Computed values

With transition-state theory on r2SCAN+rVV10, we obtain for the reaction RuO4 → RuO3* + O* at a full inhibitor layer of 3-hexyne (bound by hexyne → C6H9* + ½ H2; 2.8 per nm²), less one molecule per cell, on bare TiN(100) (1.78 nm² cell, gas at 10 Pa) (remark: not checked against measurements; from a constrained structure, not a true saddle; its electronic state is in doubt; no saddle was found; other bonds change too; with estimated vibrations) a log₁₀ of the net reaction rate per surface site (s⁻¹) at 150 °C, side reactions ignored of 4.3, a log₁₀ of the net reaction rate per surface site (s⁻¹) at 250 °C, side reactions ignored of 4.3 and a log₁₀ of the net reaction rate per surface site (s⁻¹) at 350 °C, side reactions ignored of 4.2.